Computed values

Crystal, Space group, Theory, Remark, Energy of formation [eV/atom]
PdPt3Ge2Si2, Pm, RPBE, doubtful: it includes the strain energy of another functional's geometry, -0.53
Nb7NiSi8, Pm, DFT (LDA), doubtful: it includes the strain energy of another functional's geometry, -0.54
LuLaTa2O8, P2, SevenNet-l3i5 (machine-learned potential), -, -3.25
In3GaSe3S, P3m1, r2SCAN+rVV10, -, -0.67
Sn3SiS8, P-3m1, PET-OMat-S (machine-learned potential), doubtful: it includes the strain energy of another functional's geometry, -0.35
HfTiB2, Pmn2_1, DFT-PBEsol, -, -0.80
CdMg3O4, Cm, DFT-PBE, doubtful: it includes the strain energy of another functional's geometry, -2.13
GaAl5As6, P3m1, DFT-PBE, doubtful: it includes the strain energy of another functional's geometry, -0.47
Ti4IrAu3, P4/mmm, DFT-PBE, doubtful: it includes the strain energy of another functional's geometry, -0.42
Ga2Te5, I4/m, AM05, -, -0.23
Pb2SSe, P4/nmm, vdW-DF, -, -0.72
HfZr3Si4, Pm, DFT-r2SCAN, doubtful: it includes the strain energy of another functional's geometry, -0.95
CoPd2Si6, I4/mmm, PET-OMat-S (machine-learned potential), -, -0.30
AuInCr4S8, F-43m, DFT (LDA), doubtful: it includes the strain energy of another functional's geometry, -0.62
Ta2NbP3, P-6, revPBE, -, -0.40
Ba2CrSn2O8, P4bm, PBE+U, -, -2.30
InAlAsSb, R3m, DFT (LDA), -, -0.23
YSc2InN4, I-4m2, DFT-PBEsol, -, -1.39
K2TaNbS6, P4/mmm, revTPSS, doubtful: it includes the strain energy of another functional's geometry, -0.97
NaReS4, I4_1/amd, SevenNet-0 (machine-learned potential), doubtful: it relaxed to a cell whose proportions differ from the given one's by over 8%, -0.31
Mn3Ru3In2C2, P-4m2, DFT-PBEsol, -, 0.00
Y2ScAlN4, R-3m, DFT-PBE, -, -1.47
Mo3Mn3IrPt, Pm, PET-OMat-S (machine-learned potential), -, -0.11
Sc3Ga2N5, C2/m, DFT-PBE, doubtful: it includes the strain energy of another functional's geometry, -1.09